crystal  symmetry  case  method  remark  most positive stable charge state [e]  lowest charge state that is stable [e]
Al3N4Y  No. 8  Pd_Al center, chemically ordered alloy, 2a site, 4 N neighbors, mean bond length 1.95 Å  r2SCAN with HSE06 band edges  a further charge may be stable  3  -3